Simulation summary

| crystal | case | theory | remark | E_surf [J m-2] |
|---|---|---|---|---|
| zircon-type TmVO4 | (110)-oriented surface, 7.5 Å film | r²SCAN | doubtful: the cell isn't fully relaxed | 0.96 |